First-principles data

DFT-r2SCAN run on tetragonal Cr2AgS4 in I41/amd, #141, He_i^{×} center, 28 atoms per supercell (remark: doubtful: the cell's symmetry or starting geometry may have kept it from a lower structure) finished: maximum local spin moment = 2.900 μB
PET-OMAD-S (machine-learned potential) run on Ba6Se3S2 in C2 finished: incompressibility = 37 GPa
HSEsol run on rhombohedral Hf3S2SeTe3 in R3, #146, ultrathin sheet, layer count 4 finished: conduction band minimum below the vacuum level = 4.72 eV
DFT-HSE06 run on cubic CrMnCoSi (110) surface in F-43m, #216, 4.0 Å thick film (remark: doubtful) finished: work function φ = 4.31 eV